Calculated properties

Task: estimate the HSE06 result for platinum incorporated on the copper sublattice (PtCu) in orthorhombic CuGeO$_3$ (1 in 6) (remark: not the ground state; doubtful: it includes the strain energy of another functional's geometry).
Answer: substitution energy E$_{sub}$ 1.3 eV

Task: estimate the r2SCAN result for hafnium incorporated on the titanium sublattice ($\mathrm{Hf_{Ti}}$) in tetragonal Sn$_2$TiV$_5$ in P$\bar{4}$m2, #115 (1 in 4).
Answer: substitution energy E$_{sub}$ 0.6 eV

Task: estimate the PET-MAD-S 1.6 (machine-learned potential) result for lead incorporated on the indium sublattice (PbIn) (site 1 of 2) in trigonal In$_3$O$_2$Sr$_9$ in P$\bar{3}$, #147 (1 in 9).
Answer: substitution energy E$_{sub}$ -0.8 eV

Q: What does rVV10 give for arsenic incorporated on the selenium sublattice (AsSe) (6-fold site) in rhombohedral Sb$_2$Se$_2$Te in R3m, #160 (1 in 14)?
A: The substitution energy E$_{sub}$ is 1.2 eV.